Computed values

* triclinic C₄₈H₂₀Cl₄ (P1̄), at 2 GPa: PET-MAD-S 1.6+D3(BJ) (machine-learned potential) (remark: without LO-TO splitting) ω_max(Γ) 3287 cm^-1
* rhombohedral VAg₃S₃Te (R3m): SevenNet-l3i5 (machine-learned potential) (remark: without LO-TO splitting) ω_max(Γ) 404 cm^-1